{"compound": "wolframite-type ScNbO4", "space_group": "P2/c", "method": "G0W0+BSE", "binding energy E_bind of the lowest momentum-direct exciton [eV]": 0.652, "E_X (lowest bright state) [eV]": 4.768, "n_BSE(589 nm)": 2.328}
{"compound": "MgBaTe2", "space_group": "P4/mmm", "method": "CAM-B3LYP", "theoretical bandgap energy [eV]": 2.63}
{"compound": "Al2B3N5", "space_group": "R3m", "system": "-2.25% biaxial strain in the (0001) plane", "method": "DFT (LDA)", "energy difference ΔE with respect to the unstrained lattice [meV atom⁻¹]": 17.53, "average of the two in-plane principal stresses (tension taken as positive) [GPa]": -16.98}
{"compound": "CuSnP", "space_group": "P-62m", "method": "DFT-r2SCAN", "N(E) within ~0.2 eV of E_F [states/eV per atom]": 0.175}
{"compound": "Pd4W", "space_group": "I4/mmm", "method": "DFT-r2SCAN", "remark": "doubtful", "N(E) within ~0.2 eV of E_F [states/eV per atom]": 0.899}
{"compound": "HgSrSi", "space_group": "P6_3/mmc", "system": "+2.4% uniaxial strain along [0001]", "method": "DFT-r2SCAN", "minimum optical phonon frequency ω_min at the Γ point (imaginary modes negative) [cm-1]": 49.35}
{"compound": "Ag2Hf", "space_group": "P6/mmm", "method": "DFT-r2SCAN", "basal-plane ρλ [10⁻¹⁶ Ω m²]": 13.39, "ρ_0λ along c [10⁻¹⁶ Ω m²]": 7.835}
{"compound": "MnCaF6", "space_group": "R-3", "system": "+1.5% biaxial strain in the (0001) plane", "method": "DFT-HSE06", "net spin moment [Bohr magnetons per atom]": 0.38}
{"compound": "Mo2GeSi3", "space_group": "P4/mmm", "method": "SCAN", "N(E) within ~0.4 eV of E_F [states/eV per atom]": 0.113}
{"compound": "ordered CdS0.25Se0.5Te0.25", "space_group": "P4/mmm", "method": "DFT-PBEsol", "minimum optical phonon frequency ω_min at the Γ point (imaginary modes negative) [cm-1]": 14.14}
{"compound": "In2AuPd", "space_group": "P4/mmm", "method": "PBEsol+SOC", "remark": "doubtful: it includes the strain energy of another functional's geometry", "E_f [eV atom⁻¹]": -0.30}
{"compound": "AlGa2ScSb4", "space_group": "C2/m", "method": "MACE-MPA-0 (machine-learned potential)", "remark": "without LO-TO splitting", "highest-frequency Γ mode without LO–TO splitting [cm-1]": 194}